First-principles data

## substrate-free HfO2 film with a thickness of 6 cation layers, cut parallel to the (100) plane of the polar Pca21 crystal, polar axis along c, 1×2 supercell, clean surfaces, 2 Al substituting for Hf in the second cation layer, 1 O vacancy, both per 51 Å² supercell
r2SCAN+rVV10 results
remark: not checked against measurements; the doped film is only metastable
mean change on doping in the bond vectors of cation layer 1, counted from the face near the dopants: 0.51 Å
mean change on doping in the bond vectors of cation layer 2, counted from the face near the dopants: 0.56 Å
mean change on doping in the bond vectors of cation layer 3, counted from the face near the dopants: 0.12 Å
mean change on doping in the bond vectors of cation layer 4, counted from the face near the dopants: 0.05 Å
mean change on doping in the bond vectors of cation layer 5, counted from the face near the dopants: 0.03 Å
mean change on doping in the bond vectors of cation layer 6, counted from the face near the dopants: 0.01 Å